DFT results

formula & space group & system & theory & result \\
\hline
Co4Ni3Ru (110) surface & Pmm2, #25 & t_film = 4.1 Å & HSE06 hybrid DFT & DOS near EF (about ±0.2 eV) 0.264 states/eV per atom; spin polarisation of the electronic states near the Fermi level -17.24 %; largest single-site spin moment (m_max) 2.316 μB \\
Sr4BiP2 & I-42d & Si substituting for Bi, 1 in 4 & r2SCAN meta-GGA & DOS near EF (about ±0.4 eV) 0.728 states/eV per atom \\
BaMgBi2O5 & Immm & - & r2SCAN meta-GGA & direction-averaged hole mass mh (harmonic mean) 0.887 m_e \\
AgLaMg2 & F-43m, #216 & neutral missing Ag atom, 64 atoms per supercell, pure elements as reference & r2SCAN meta-GGA & formation energy 1.4 eV \\